We ran r2SCAN+rVV10 on SrMgSe2 (R-3m) and found that its hole effective mass in the ab plane is 1.0 m_e and its hole mass parallel to the c-axis is 0.28 m_e.